DFT results

## As1 Sn1 Sr4 (space group Cmcm)
r2SCAN results
frequency of the lowest Γ-point optical mode (negative values denote imaginary frequencies): -33.01 cm^-1

## Ni1 Sb1 Te1 (space group P3m1)
BEEF-vdW results
frequency of the lowest Γ-point optical mode (negative values denote imaginary frequencies): 92.95 cm^-1

## Al1 Mo5 W2 (space group I4/mmm)
PBEsol results
frequency of the lowest Γ-point optical mode (negative values denote imaginary frequencies): 144.3 cm^-1

## Al1 Mg1 Rh2 (space group P4/mmm)
LDA results
frequency of the lowest Γ-point optical mode (negative values denote imaginary frequencies): 132.7 cm^-1

## Al1 Si1 Ta1 (space group Fdd2)
PET-OMAD-S (machine-learned potential) results
frequency of the lowest Γ-point optical mode (negative values denote imaginary frequencies): 87.39 cm^-1

## Ag2 Pb1 S4 Sr1 (space group I4̄2m)
LDA results
frequency of the lowest Γ-point optical mode (negative values denote imaginary frequencies): 35.35 cm^-1

## Ga1 Mn1 (space group Cmcm), +3.6% shear, axes [100] and [010]
r2SCAN results
frequency of the lowest Γ-point optical mode (negative values denote imaginary frequencies): 77.71 cm^-1

## cinnabar HgTe, biaxial ε_∥ = +1%, (112̄0) plane
HSE06 results
frequency of the lowest Γ-point optical mode (negative values denote imaginary frequencies): 16.20 cm^-1